{"compound": "anatase TiO2", "space_group": "I41/amd", "observed": "formation enthalpy -939.7 kJ/mol (anatase, 298 K)", "method": "r2SCAN", "remark": "doubtful: it includes the strain energy of another functional's geometry", "ΔH_f [eV atom⁻¹]": -3.37}